DFT results

| Formula | System | Functional | Remark | Overall permeation barrier along the optimal minimum-energy path (MEP) through the glass, referenced to the isolated gas species [eV] | Energy barrier for diffusion along the easiest path through the glass (highest point minus lowest-energy site) [eV] |
|---|---|---|---|---|---|
| densified glassy SiO2 | one H2 molecule, in the ring of 6 Si and 6 O forming one cell's limiting constriction, whose centre lies 1.85 Å from the nearest atom of the undistorted network, shortest contact 2.06 Å for H···O | PBE0-D3(BJ) on r2SCAN+rVV10 geometries | not checked against measurements; the glass is a bond-switching model | 0.98 | 1.04 |
| porous OSG low-k dielectric (SiCOH) with Si:CH3 = 3:2 (represented by Si27C18O45H54) | one Xe atom, in the limiting constriction of one cell, whose centre lies 2.98 Å from the nearest atom of the undistorted network, shortest contact 3.35 Å for Xe···H | PBE0-D3(BJ) on r2SCAN+rVV10 geometries | not checked against measurements; the glass is a bond-switching model | -0.21 | 0.08 |